DFT results

Compound, Space group, System, experiment, Method, Result
La₃Co₂Al₃ intermetallic, Cmcm, -, -, DFT-r2SCAN, ρ 5.81 g/cc; energy relative to competing phases 118 meV per atom; cohesive energy 4.28 eV per atom; density of states at the Fermi level 0.55 per eV per atom
Cs₃Pt₂Hg₇ intermetallic, I4/mmm, -, -, r²SCAN+rVV10, ρ 8.78 g/cc; cohesive energy 1.93 eV per atom; density of states at the Fermi level 0.33 per eV per atom
MgTiRh intermetallic, P4/nmm, -, -, DFT-r2SCAN, ρ 5.97 g/cc; energy relative to competing phases -2 meV per atom; cohesive energy 4.55 eV per atom; density of states at the Fermi level 0.50 per eV per atom
Ti₃GeN, Cmcm, -, -, DFT-r2SCAN, ρ 5.72 g/cc; energy relative to competing phases -36 meV per atom; cohesive energy 5.81 eV per atom; density of states at the Fermi level 0.47 per eV per atom
barium gallium nitride (BaGaN), P4/nmm, -, -, DFT-r2SCAN, ρ 5.54 g/cc; energy relative to competing phases 96 meV per atom; cohesive energy 3.80 eV per atom; density of states at the Fermi level 0.28 per eV per atom
Cd₄Se₃S, Pmn2₁, -, -, r²SCAN+rVV10, ρ 5.42 g/cc; energy relative to competing phases 2 meV per atom; cohesive energy 2.80 eV per atom
RuBe₃ intermetallic, I4/mmm, -, -, DFT-r2SCAN, ρ 5.69 g/cc; energy relative to competing phases 47 meV per atom; cohesive energy 4.78 eV per atom; density of states at the Fermi level 0.08 per eV per atom
Na₆MgAl₄Si₁₃O₃₆, C2, -, -, DFT-r2SCAN, ρ 3.33 g/cc; energy relative to competing phases 10 meV per atom; cohesive energy 6.06 eV per atom
FeCo₇ intermetallic, Fm3̄m, -, -, DFT-r2SCAN, ρ 8.87 g/cc; energy relative to competing phases 43 meV per atom; cohesive energy 4.73 eV per atom; density of states at the Fermi level 0.60 per eV per atom
thallium calcium bromide (TlCaBr₃), Cmcm, -, -, DFT-r2SCAN, ρ 4.91 g/cc; energy relative to competing phases -13 meV per atom; cohesive energy 3.43 eV per atom
strontium calcium oxide (Sr₅CaO₆), C2/m, -, -, DFT-r2SCAN, ρ 4.78 g/cc; energy relative to competing phases 17 meV per atom; cohesive energy 5.34 eV per atom
HfVGe, I4/mmm, no spin, -, DFT-r2SCAN, ρ 10.18 g/cc; density of states at the Fermi level 0.463 per eV per atom
titanium sulfide (TiS₃), P2₁/m, -, density = 3.22 g/cm³ (pycnometry), r²SCAN+D4, ρ 3.20 g/cc; energy relative to competing phases -21 meV per atom
CrSi, P213, -, density = 5.38 g/cm³ (B20), DFT-PBEsol, ρ 5.65 g/cc; energy relative to competing phases 81 meV per atom; density of states at the Fermi level 1.07 per eV per atom
magnesium chloride (MgCl₄), R3̄m, -, -, r²SCAN+rVV10, ρ 2.16 g/cc; energy relative to competing phases 43 meV per atom; cohesive energy 2.79 eV per atom
Ba₃TaAs₃O, Pnma, -, -, r²SCAN+rVV10, ρ 5.47 g/cc; energy relative to competing phases -65 meV per atom; cohesive energy 5.08 eV per atom